{"formula": "polar orthorhombic (Pca21) ZrO2 with N on 1.56% of the anion sites and H on 1.56% of the anion sites", "case": "stress-free, Zr32O62NH cell, uniform polarization reversal through the tetragonal structure", "xc": "r2SCAN+rVV10", "remark": "not checked against measurements", "switching barrier Eb [meV per formula unit]": 38.9, "E_reversed − E_initial (dopants fixed in place) [meV per formula unit]": 2.3, "ferroelectric polarization Ps along c, half of the total reversal 2P_s [μC/cm²]": 52.1}